formula; space group; case; method; remark; result; measured
Pt2Sn2SSe7; Cm; free-standing 2D crystal, 1 layer; HSE06 hybrid DFT; -; theoretical band gap 1.65 eV; -
CrAlLa6O2; Fm-3m; -; MS0; -; volume 25.5 Å³/atom; -
Al3GaIn4N8; Pm; neutral Ga-on-In antisite (site 4 of 4), 32-atom cell, from the pure elements; TM; doubtful: it includes the strain energy of another functional's geometry; formation energy -1.34 eV; -
Ba2Sr2P2O; I4/mmm; (100) surface, 4.8 Å film; r2SCAN+D4; -; ionization potential 2.29 eV; -
Rh3Cu4; I4/mmm; (110) surface, 9.4 Å film; DFT-LDA; -; work function 5.18 eV; -
Hf2ZrCo3; P4/mmm; (110) surface, 4.4 Å film; HSE12s; -; theoretical band gap 0.00 eV; -
AgEuSeF (101); P4/nmm; 11.1 Å film; HSE06 hybrid DFT; -; magnetic moment 1.75 μB/atom; -
NbTa3N5; Cm; -; r2SCAN meta-GGA; -; volume 11.2 Å³/atom; -
ε-Ti2N (110); -; 6.9 Å film; r2SCAN meta-GGA; -; "mean distance to the nearest neighbour 2.030 Å; distance between the film's outermost nuclei 6.027 Å; shortest distance between two atoms 1.986 Å"; -
GaInSeTe; P3m1; free-standing 2D crystal, 1 layer; r2SCAN+D3(BJ); -; formation energy -0.41 eV/atom; -
KRbGe2H6; Pm; -; HSE06 hybrid DFT; -; "shear modulus (Hill average) 6.40 GPa; Young's modulus (Hill average) 15.98 GPa; energy of mixing from KGeH3 and RbGeH3 in the P21/m structure 1.960 meV/atom; Poisson's ratio (Hill average) 0.249; longitudinal speed of sound in a polycrystal 2.777 km/s; transverse speed of sound in a polycrystal 1.605 km/s"; -
SrCr2As2; I4/mmm; neutral H interstitial, 25-atom cell; r2SCAN meta-GGA; not the ground state; largest shift of a host atom 0.267 Å; -
NiZnAs; F-43m; Ag substituting for Ni, 1 in 8; DFT (PBEsol); -; density of states within about 0.4 eV of the Fermi level 0.354 states/eV per atom; -
Ta2HfN; P4/nmm; substitutional Mo impurity at the Hf site, 1 in 8; DFT (PBEsol); -; density of states within about 0.4 eV of the Fermi level 0.702 states/eV per atom; -
Pt3Ni4; R-3m; -; r2SCAN meta-GGA; -; magnetic moment 0.57 μB/atom; -
Ni2Se3 (10-11); R-3c; 7.5 Å film; DFT-LDA; -; work function 5.50 eV; -
TiCaF6 (001); Fm-3m; 12.3 Å film; HSE06 hybrid DFT; -; "mean distance to the nearest neighbour 1.907 Å; distance between the film's outermost nuclei 12.00 Å; shortest distance between two atoms 1.777 Å"; -
NiHf2Si2; P4/mbm; -; r2SCAN meta-GGA; -; "lattice constant a 6.178 Å; lattice constant c 4.066 Å"; -
V2NbHfC4; R3m; substitutional B impurity at the C site (site 8 of 8), 12.5% B; r2SCAN meta-GGA; -; density of states within about 0.4 eV of the Fermi level 0.398 states/eV per atom; -
SnMgSr2 (110); Fm-3m; 14.2 Å film; HSE06 hybrid DFT; -; work function 3.05 eV; -
InGa3As3Sb; P3m1; Si substituting for As (next to 3 Ga and 1 In), 1 in 12; HSE06 hybrid DFT; -; "theoretical widest gap near the Fermi level 0.283 eV; theoretical gap between filled and empty levels 0.000 eV"; -
AgPt2 (001); P21/m; 8.3 Å film; DFT (PBEsol); -; surface energy 1.73 J/m2; -
TlYSeTe; P-6m2; -; HSE06 hybrid DFT; -; theoretical band gap 1.45 eV; -
GaTa2Hf2Si; C2; -; N12; -; theoretical band gap 0.00 eV; -
AsP3; R3m; -; HSE06+D3(BJ); -; density of states within about 0.4 eV of the Fermi level 0.128 states/eV per atom; -
Sc3ZnC; Cmcm; -; DFT (PBEsol); -; volume 17.5 Å³/atom; -
Ga2AlAs3; Cc; C substituting for As (site 3 of 3), 1 in 24; PET-OMat-S (machine-learned potential); -; substitution energy 2.09 eV; -
Ga5AgCa6; Cmmm; neutral missing Ca atom (next to 2 Ag and 6 Ga), 36-atom cell; HSE12s; -; density of states within about 0.4 eV of the Fermi level 0.431 states/eV per atom; -
AgZn7Ga4; P-3m1; neutral Ag vacancy, 48-atom cell, from the pure elements; PET-OMat-S (machine-learned potential); doubtful: it relaxed to a cell whose proportions differ from the given one's by over 8%; formation energy 0.77 eV; -
PdAu8Zn6; R-3; -; SevenNet-0 (machine-learned potential); -; bulk modulus 91 GPa; -
In2Ga2S3Se3; C2; neutral Se vacancy (site 1 of 2), 30-atom cell, from the pure elements; r2SCAN+D4; doubtful: it includes the strain energy of another functional's geometry; formation energy 2.70 eV; -
MnO; R-3m; under -3.6% of biaxial strain in the (0001) plane; DFT (PBEsol); -; largest spin moment on one atom 3.949 μB; unstrained MnO (NaCl type, rhombohedrally distorted, R-3m): ordered moment = 4.7 μB (for Mn)